Simulation summary

r2SCAN+rVV10 run on Fm-3m Ir(111) on P42/n Nb3Si(110) finished: work of separation = 6.26 J m-2, shortest distance across the interface = 2.48 angstrom, contact potential across the interface = 1.16 eV
r2SCAN+rVV10 run on chalcopyrite AgAlTe2(103)/calcium ferrite-type SrIn2O4(100) stack finished: work of separation = 1.89 J m-2, shortest distance across the interface = 1.76 angstrom, interface dipole potential step ΔV = 1.30 eV
r2SCAN+rVV10 run on cubic AlP(110)/cubic GaAs(110) stack finished: work of separation = 1.96 J m-2, minimum film–substrate interatomic distance = 2.38 angstrom, interfacial dipole shift = 0.00 eV
r2SCAN+rVV10 run on B32 LiGa(111)/hexagonal NbN(10-11) stack finished: work of separation = 2.52 J m-2, shortest distance across the interface = 2.03 angstrom, contact potential across the interface = -0.46 eV
r2SCAN+rVV10 run on Sr(111)/Ti2N(110) interface finished: work of separation = 1.62 J m-2, adhesion energy Wad (capped at twice the metal's surface energy) = 0.86 J m-2, contact angle θ = 0 deg, interlayer distance at the interface = 2.29 angstrom
r2SCAN+rVV10 run on Ir(001)/RuO2(110) interface finished: work of separation = 2.51 J m-2, adhesion energy Wad (capped at twice the metal's surface energy) = 2.51 J m-2, contact angle θ = 107 deg, interlayer distance at the interface = 1.50 angstrom
r2SCAN+rVV10 run on skutterudite IrAs3(110)/cubic BeS(110) stack finished: work of separation = 0.66 J m-2, shortest distance across the interface = 2.22 angstrom, interface dipole potential step ΔV = -0.01 eV
r2SCAN+rVV10 run on rhombohedral RbNdSe2(0001)/L-Mg2NF(101) stack finished: work of separation = 0.27 J m-2, shortest distance across the interface = 2.80 angstrom, interface dipole potential step ΔV = -0.70 eV